DFT results

Formula & Space group & Case & Method & Remark & ³¹P Fermi contact hyperfine constant [MHz] & ³¹P dipolar HFC A$_{dip}$ (A∥ = A$_{iso}$ + 2A_dip) [MHz] \\
\hline
GaP & - & phosphorus vacancy, charge +2, spin 1/2, about C3v symmetry, nucleus: P with 4 Ga at 2.31 to 2.39 Å, 2.31 Å from the atom with the most spin, mean of 3 alike & PBEsol on HSE06 geometries & this charge is never the stable one; the isotropic part lacks core polarization; in a test radical the isotropic part was over 25% off the all-electron value & 1.00 & 5.14 \\
zinc-blende InP & F-43m & vacancy of In next to a vacancy of P, charge +1, spin 1/2, about Cs symmetry, nucleus: P with 3 In at 2.51 to 2.53 Å, 3.98 Å from the atom with the most spin, mean of 2 alike & HSE & the isotropic part lacks core polarization & 68.8 & 7.58 \\